Crystal; System; Theory; Remark; Result
α-cristobalite SiO2(101) with a single-silanol density of 4.9 nm⁻²; "band of the Si-O stretch of OH bonded to Si (mixed with the motion of the slab's own bonds; the higher in wavenumber of 2 such; 2 modes per cell) at the reacting site after the step O-SiMe3* + SiH2Cl2 → O-SiH2Cl* + SiMe3Cl (earlier: SiMe3(NMe2) binds at O-H and loses NMe2 as HNMe2), 1.6 nm² cell"; rev-vdW-DF2; "not checked against measurements; the product may have lower forms"; I_IR per cell (E ⊥ surface) 63 km/mol
β-Si3N4(0001) with 6.0 NH2 and 6.0 NH per nm²; band of the Si-N stretch of NH bonded to Hf and Si (one mode per cell) at the reacting site before the step N-Hf(NH2)(NEtMe)2* + NH3 → N-Hf(NH2)2(NEtMe)* + HNEtMe (earlier: Hf(NEtMe)4 binds at N-H and loses NEtMe as HNEtMe, then NH3 replaces the grafted group's NEtMe with NH2, releasing HNEtMe), 1.5 nm² cell; DFT (PBEsol); "not checked against measurements; rough, from few k-points"; IR intensity per cell summed over both in-plane directions 68 km/mol
Si0.5Ge0.5(100) in which the dimer Si carries OH and the dimer Ge carries H, alternating sides along the row; "band of the skeletal bend at Si bonded to three C and O (mixed with the motion of the slab's own bonds; one mode per cell) at the reacting site after the step O-H* + SiMe3(NMe2) → O-SiMe3* + HNMe2, 1.2 nm² cell"; DFT (PBEsol); "not checked against measurements; one random arrangement of the alloy; the product may have lower forms"; I_IR per cell (E ⊥ surface) 2.6 km/mol
H-terminated Si(100)-(2×1) (one H per dimer atom); band of the symmetric C-H stretch of CH3 bonded to C (one mode per cell) at the reacting site after the step Si-H* + Ru(EtCp)(dmpd) → Si-Ru(EtCp)* + Hdmpd (dmpd = 2,4-dimethylpentadienyl), 1.2 nm² cell; DFT (PBEsol); "not checked against measurements; the product may have lower forms"; I_IR per cell (E ⊥ surface) 1.3 km/mol